Calculated properties

Compound	Space group	Theory	Result
manganese iron fluoride (MnFe2F6)	P4_2/mnm, tetragonal	r²SCAN+U	Neel temperature 63 K; mean field temperature 84 K; Curie Weiss temperature -75 K; magnon bandwidth 11 meV; fastest magnon speed 3.3 km/s; slowest magnon speed 2.5 km/s
manganese tantalum niobium oxide (MnTaNbO6)	P2_12_12, orthorhombic	r²SCAN+U	bulk modulus 150 GPa
La6 S1 Sb2 Te3	C2/m, monoclinic	r²SCAN+rVV10	nearest neighbours (La–S) 2.94 Å; nearest neighbours (La–Sb) 3.17 Å; nearest neighbours (La–Te) 3.22 Å
Fe3 O14 P4 Pb1	P2_1/c, monoclinic	r²SCAN+U shifted to the HSE06 gap	refractive index at long wavelengths 1.78; electronic permittivity 3.17; refractive index at 589 nm 1.81; birefringence at long wavelengths 0.022; birefringence at 589 nm 0.023; Abbe number 46
La-Pt-Ag-Ga compound La2Pt4AgGa3	P-4m2, tetragonal	r²SCAN	interband ε2 (3 eV) 12; interband ε2 (5 eV) 7.6
Cl6 K1 Li2 Sb1	R-3, rhombohedral	r²SCAN+rVV10 shifted to the HSE06 gap	onset of direct absorption at 1 per μm 4.20 eV; calculated onset above band gap 0.02 eV; onset of direct absorption at 10 per μm 4.34 eV; direct absorption at 589 nm 0.00 per μm; efficiency of an ideal solar cell 0.5 μm thick by direct absorption 0.0 %
CoGaBrCl4	P-1	HSE	calculated least direct gap 3.92 eV
Ca-Ag-Al compound Ca5AgAl2	I4/mcm, tetragonal	r²SCAN	interband ε2 (3 eV) 2.0; interband ε2 (5 eV) 4.1
Hf-Pd-Pt compound HfPdPt	P-3m1, trigonal	r²SCAN	colour CIELAB (L*) 74; colour CIELAB (a*) -1; colour CIELAB (b*) -3; colour CIELAB (C*) 4
Na3TaS4	Fdd2	r²SCAN	electron mass (along a) 1.4 m_e; electron mass (along b) 1.5 m_e; electron mass (along c) 1.9 m_e
B2 Er2 Na2 O10 Te1	P2_1/c, monoclinic	r²SCAN	electrons per atom (filled shells, Er 5d) 1.2; band centre from the valence band top (filled shells, Er 5d) -2.80 eV; electrons per atom (filled shells, B 2p) 1.0; band centre from the valence band top (filled shells, B 2p) -4.07 eV; electrons per atom (filled shells, Te 5s) 0.7; band centre from the valence band top (filled shells, Te 5s) -9.50 eV
magnesium rhodium tin germanide (Mg2Rh4SnGe)	P4/mmm, tetragonal	r²SCAN	plasma frequency 4.35 eV; rms Fermi velocity 5.29 ×10⁵ m/s; resistivity times mean free path 17.5 ×10⁻¹⁶ Ω m²; lowest plasma frequency 4.29 eV; highest plasma frequency 4.37 eV; resistivity times mean free path along best axis 16.9 ×10⁻¹⁶ Ω m²